DFT results

* N vacancy near the interface of Si3N4 on the polar faces of GaN, 3.9 Å into the GaN from interface 1, the Ga face, (0001), of GaN against Si3N4, at a site bonded to 4 Ga, Fermi level at the VBM of GaN, against N2 molecules: HISS (remark: one site in one model; not checked against measurements) E^f (q = +3) -0.71 eV, E^f (q = +2) 0.19 eV, E^f (q = +1) 1.03 eV, E^f (q = 0) 4.36 eV, E^f (q = -1) 8.00 eV
* HfB2 (P6/mmm), neutral Hf vacancy (V(Hf)), rich limits from the elemental reference phases or the onset of spontaneous vacancy formation, neglecting secondary compound phases: PBEsol on r2SCAN geometries (remark: not checked against measurements; may not be converged with the cell's size) energy of formation at Hf-rich chemical potentials 5.10 eV, energy of formation at B-rich chemical potentials 1.86 eV
* V_O near the a-Al2O3/a-InGaZnO4 interface, at a depth of 2.4 Å in amorphous InGaZnO4 from interface 1, with 2 Ga and 1 Zn nearest neighbors, E_F = E_VBM of a-InGaZnO4, relative to molecular O2: HSE06 (remark: one site in one model; not checked against measurements) E^f (q = +1) 1.53 eV, E^f (q = 0) 3.89 eV
* substitutional N at the O site in amorphous Ga2O3, for E_F at the conduction band minimum and ½N2 and ½O2 reservoirs, at the oxygen site formerly bound to gallium at 1.84, 1.84 and 1.91 Å: HSE06 (remark: a learned potential made the glass; not checked against measurements, and a related check on crystals missed; a single hole may be bound too weakly; one site in one model; may include the glass's own relaxation) defect formation energy E^f[X^q] for q = 0 4.26 eV
* cyclo[C(CH2CH3)(SiI2)CHCHCHCH]* on Si-terminated NiSi2(111): rev-vdW-DF2 (remark: this method missed its lab check) reaction energy of formation from gaseous CH4, SiH4, HI and H2 4.09 eV
* CH3CH2CHC adsorbed on Mo(110): RPBE//rev-vdW-DF2 (remark: the same calculation in rev-vdW-DF2 missed its lab check; some starts fell apart, so it may be short-lived) formation energy relative to CH4(g) and H2(g) 3.61 eV
* cyclo[CH2CH2CH2CHCH2CH2CHCH] adsorbed on the Al-terminated (001) surface of θ-CuAl2: r2SCAN+rVV10//rev-vdW-DF2 (remark: the same calculation in rev-vdW-DF2 missed its lab check) formation energy relative to CH4(g) and H2(g) 7.15 eV
* fluorine-on-oxygen substitutional defect in amorphous indium-gallium-zinc oxide (In:Ga:Zn molar ratio of 1:1:2), O site, originally CN = 3 with r(O–Zn) = 1.88, 1.88 Å and r(O–In) = 2.08 Å, E_C − E_F = 0, w.r.t. ½F2 and ½O2: DD-PBE0 (remark: a learned potential made the glass; not checked against measurements; one site in one model; may include the glass's own relaxation; includes a lasting rearrangement of the glass) defect formation energy E^f[X^q] for q = -1 0.01 eV
* AlH(CH3)2Cl(ads) on CoAl(110) with Al/Co termination: rev-vdW-DF2 (remark: this method missed its lab check; some starts fell apart, so it may be short-lived) formation energy ΔE_f with respect to solid aluminum and gaseous CH4, HCl and H2 -1.76 eV
* cyclo-CH2CH2CHCHCH2CHCHCH adsorbed on the Al/Ir-terminated IrAl(110) surface: r2SCAN+rVV10//rev-vdW-DF2 (remark: the same calculation in rev-vdW-DF2 missed its lab check) formation energy relative to CH4(g) and H2(g) 7.61 eV
* SiH2Cl* on Si-terminated t-WSi2(112): RPBE//rev-vdW-DF2 (remark: the same calculation in rev-vdW-DF2 missed its lab check) ΔE_form with SiH4, HCl and H2 gases as the energy reference -1.20 eV
* Me-amd adsorbed on Ru(0001) precovered with 9.8 O per nm², 1.02 nm² cell, Me-amd: N,N'-dimethylacetamidinate: RPBE//rev-vdW-DF2 (remark: the same calculation in rev-vdW-DF2 missed its lab check on clean surfaces) ΔE_form with CH4, NH3 and H2 gases as the energy reference 5.66 eV, E_ads − E_ads(clean surface), positive if weaker 0.76 eV
* substitutional N at the O site in amorphous InGaZnO4, at an O site originally bonded to In at 2.06 Å, Zn at 2.16 Å, In at 2.21 Å, In at 2.24 Å, Fermi level at the conduction band minimum, against ½N2 and ½O2: HSE06 (remark: a learned potential made the glass; not checked against measurements, and a related check on crystals missed; a single hole may be bound too weakly; one site in one model) defect formation energy E^f[X^q] for q = 0 4.81 eV
* PFO on Rh(111): RPBE//rev-vdW-DF2 (remark: the same calculation in rev-vdW-DF2 missed its lab check) reaction energy of formation from gaseous H2O, PH3, HF and H2 -1.58 eV
* Cl dopant at the O site of amorphous In-Zn-O with cation ratio In:Zn = 1:1, on O site, pre-defect bond distances to Zn/In/In = 1.95/2.05/2.11 Å, E_C − E_F = 0, w.r.t. ½Cl2 and ½O2: DD-PBE0 (remark: a learned potential made the glass; not checked against measurements; one site in one model; includes a lasting rearrangement of the glass) defect formation energy E^f[X^q] for q = +1 1.57 eV, defect formation energy E^f[X^q] for q = -1 3.27 eV
* N(CH3)2 adsorbed on F-precovered Ir(111) with 9.7 F atoms per nm², lateral cell area: 1.03 nm²: optB88-vdW//rev-vdW-DF2 (remark: the same calculation in rev-vdW-DF2 missed its lab check on clean surfaces) ΔE_form with CH4, NH3 and H2 gases as the energy reference 0.18 eV, E_ads − E_ads(clean surface), positive if weaker -0.98 eV